InGaZnO4 (P2/m), N on O's site, with its cations ordered, on the O site with 2 Ga + 2 Zn neighbours at a mean 1.99 Å, net spin 2 μB at charge +1 and 1 μB at charge 0, in a metastable form at charge 0; HISS + one-dimensional multiphonon theory with HSE06 coupling (remark: one charge is never the lowest (negative U); such values missed their lab check badly, and real capture can be far faster); hole capture cross section by direct multiphonon emission at 300 K for the defect in charge state 0: 1.8e-15 cm²
monoclinic HfO2 (P21/c), La on Hf's site, net spin 1 μB at charge 0 and 0 μB at charge -1; HISS + one-dimensional multiphonon theory with HSE06 coupling (remark: the host also self-traps holes; near or past the s-wave limit, so it only shows fast capture; such values missed their lab check badly, and real capture can be far faster); hole capture cross section by direct multiphonon emission at 300 K for the defect in charge state -1: 1.5e-13 cm²
β-Si₃N₄, nitrogen–silicon divacancy, N site with Si coordination number 3 and average bond distance 1.73 Å, supercell moment 2 μB for charge +1, 1 μB for charge 0; HISS + one-dimensional multiphonon theory with HSE06 coupling (remark: the carrier changes its orbital on the way; from an extrapolated curve; such values missed their lab check badly, and real capture can be far faster); hole capture cross section by direct multiphonon emission at 300 K for the defect in charge state 0: 2.9e-15 cm²
Si, substitutional rhodium atom, μ_tot(q = +1) = 0 μB, μ_tot(q = 0) = 1 μB; DD-r2SCAN + one-dimensional multiphonon theory with HSE06 coupling (remark: from an extrapolated curve; other routes probably dominate; such values missed their lab check badly, and real capture can be far faster); electron trapping cross-section at 300 K, direct multiphonon mechanism, trap charge +1 before capture: 2.8e-18 cm²